Calculated properties

- germania (Ama2, No. 40), electron carriers: HSE06 + SOC highest power factor over relaxation time (300 K) 2.9 ×10¹⁰ W/(m K² s), highest power factor over relaxation time (600 K) 8.0 ×10¹⁰ W/(m K² s), highest power factor over relaxation time (900 K) 14 ×10¹⁰ W/(m K² s)